Calculated properties

- bixbyite In2O3 [Ia-3, #206], substitutional N impurity at the O site complexed with the In vacancy, charge +1, spin 1/2, on the In site with 6 O at a mean 2.19 Å, about C1 symmetry, nucleus: In with 6 O at 2.15 to 2.33 Å, 3.49 Å from the atom with the most spin: r2SCAN on HSE06 geometries (remark: this charge is never the stable one; the isotropic part lacks core polarization) A_iso(¹¹⁵In) 22.3 MHz, ¹¹⁵In anisotropic HF coupling A_aniso (A∥ = A_iso + 2A_aniso) 2.03 MHz